Computed values

Q: What does ωB97M-V//ωB97X-D3(BJ) give for the reaction HfF2(OH)2(g) + e⁻ → HfF(OH)2(g) + F⁻(g) (remark: not checked against measurements)?
A: The Eth (thermochemical, 0 K) is 3.62 eV.

Task: estimate the PBE0-D3(BJ)//ωB97X-D3(BJ) result for the gas-phase electron-impact dissociative ionization e + CBrI2 → CBrI⁺ + I + 2e (remark: not checked against measurements).
Answer: Eth (thermochemical, 0 K) 10.32 eV

Task: estimate the ωB97M-V//ωB97X-D3(BJ) result for the gas-phase dissociative electron attachment e⁻ + NbF5(AsH3) → NbF4(AsH3) + F⁻ (remark: not checked against measurements).
Answer: Eth (thermochemical, 0 K) 1.91 eV

Q: What does ωB97M-V//ωB97X-D3(BJ) give for the gas-phase dissociative electron attachment e⁻ + RuCpCl(CO) → RuCl(CO)⁻ + Cp (remark: not checked against measurements)?
A: The Eth (thermochemical, 0 K) is 1.61 eV.

Task: estimate the PBE0-D3(BJ)//ωB97X-D3(BJ) result for the gas-phase dissociative ionization e⁻ + SiH(OMe)3 → Si(OMe)3⁺ + H + 2 e⁻ (remark: not checked against measurements).
Answer: Eth (thermochemical, 0 K) 10.08 eV

Task: estimate the ωB97M-V//ωB97X-D3(BJ) result for the gas-phase dissociative ionization e⁻ + PhCHO → Ph⁺ + HCO + 2 e⁻ (parent molecule: benzaldehyde).
Answer: Eth (thermochemical, 0 K) 12.30 eV

Task: estimate the ωB97M-V//ωB97X-D3(BJ) result for the fragmentation of gaseous Cu(OAc)2 into Cu(OAc) and OAc⁻ upon electron capture (remark: not checked against measurements).
Answer: Eth (thermochemical, 0 K) 0.38 eV

Q: What does B2GP-PLYP-D3(BJ)//ωB97X-D3(BJ) give for the gas-phase dissociative ionization e⁻ + ReMe → Re⁺ + CH3 + 2 e⁻ (remark: not checked against measurements)?
A: The Eth (thermochemical, 0 K) is 9.90 eV.

Task: estimate the ωB97M-V//ωB97X-D3(BJ) result for the gas-phase dissociative ionization e⁻ + ZrCl3(OMe) → ZrCl3⁺ + OCH3 + 2 e⁻ (remark: not checked against measurements).
Answer: Eth (thermochemical, 0 K) 12.83 eV

Task: estimate the CCSD(T)//ωB97X-D3(BJ) result for the gas-phase dissociative electron attachment e⁻ + Co(OMe)2 → Co(OMe) + OCH3⁻ (remark: not checked against measurements; a ground state's spin is unsure).
Answer: Eth (thermochemical, 0 K) 2.61 eV

Q: What does PBE0-D3(BJ)//ωB97X-D3(BJ) give for HfCl⁻ formation through loss of neutral NH2 in DEA to gaseous HfCl(NH2) (remark: not checked against measurements; the spin-orbit correction may lower a closed shell slightly too much)?
A: The Eth (thermochemical, 0 K) is 4.01 eV.

Q: What does PBE0-D3(BJ)//ωB97X-D3(BJ) give for the reaction CoBr(CO)2(g) + e⁻ → Co(CO)2(g) + Br⁻(g) (remark: not checked against measurements; the double hybrid and the other functionals disagree)?
A: The Eth (thermochemical, 0 K) is 0.14 eV.

Q: What does ωB97M-V//ωB97X-D3(BJ) give for the gas-phase fragmentation of Sc(SiH3)3 into separated Sc(SiH3)2⁺ (isomerized) and SiH3⁻ ions by inelastic electron scattering (remark: not checked against measurements; unsure, as CCSD(T) disagrees)?
A: The Eth (thermochemical, 0 K) is 6.82 eV.

Task: estimate the CCSD(T)//ωB97X-D3(BJ) result for the gas-phase dissociative ionization e⁻ + Sn(iPr) → Sn⁺ + iPr + 2 e⁻ (remark: not checked against measurements).
Answer: Eth (thermochemical, 0 K) 9.02 eV

Task: estimate the r²SCAN-D4//ωB97X-D3(BJ) result for the I-loss channel forming AlF2⁻ in DEA to gaseous AlF2I (remark: not checked against measurements).
Answer: Eth (thermochemical, 0 K) 1.63 eV

Q: What does PBE0-D3(BJ)//ωB97X-D3(BJ) give for the gas-phase ion-pair formation e⁻ + ZnMe(CF3) → ZnMe⁺ + CF3⁻ + e⁻ (remark: not checked against measurements)?
A: The Eth (thermochemical, 0 K) is 8.83 eV.